Calculated properties

DFT-HSE06 run on ordered ZnSe0.25S0.75 in P-43m, point defect B_S, an ordered alloy (remark: this charge state isn't settled) finished: distance from the B atom to its nearest neighbour, Zn (charge -1) = 2.11 Å, displacement of the B atom from the lattice site (charge -1) = 0.00 Å, distance from the B atom to its nearest neighbour, Zn (charge -2) = 2.03 Å, displacement of the B atom from the lattice site (charge -2) = 0.00 Å